crystal  space group  theory  remark  ΔH_f [eV per atom]
CuPo  F-43m  PBEsol+SOC  -  0.27
TiAs₄  Cmmm  r2SCAN  doubtful: it includes the strain energy of another functional's geometry  -0.24
HfWV2C4  C2/m  LDA  doubtful: it includes the strain energy of another functional's geometry  -0.45
PbMgSeTe  Pmn2₁  PBEsol  -  -0.71
In₅AlNAs₅  Cm  PBEsol  -  -0.15
MnNi₃Se₂S₂  Cmm2  MS1  doubtful: it includes the strain energy of another functional's geometry  -0.32
Cu₂ZnGaTe₄  Aem2  r2SCAN+SOC  doubtful: it includes the strain energy of another functional's geometry  -0.31
Ru4SiGe  Pmn21  PBEsol  -  -0.27